First-principles data

## amorphous phase of InGaZnO4 (270 K/ps quench), Zn atom (bonded to 4 O; 3.79 Å from the defect) at interstitial H (charge -1; as a hydroxyl; nearest metals Ga at 2.6 Å, Zn at 2.6 Å, Ga at 2.7 Å, Zn at 2.7 Å and In at 3.0 Å)
r2SCAN results
remark: not checked against measurements; a learned potential made the glass; it may ionize in a larger cell; metals trap two of the electrons, and in HSE06 such forms are almost never as stable as charge +1; includes a lasting rearrangement of the glass; without the cell's charged background, about 0.2 eV higher per unit of positive charge; with the core hole its sign may differ
initial-state Zn 1s core-level binding energy shift relative to the Zn average in the defect-free film: 0.27 eV
initial-state contribution to the Zn 1s binding energy shift, referenced to the same atom with no defect present: -0.23 eV